{"compound": "hafnium nitride Hf2N", "space_group": "Pnnm, #58", "method": "WC", "remark": "doubtful: it includes the strain energy of another functional's geometry", "relative energy vs. the P-3m1 polymorph [meV/atom]": -12.72}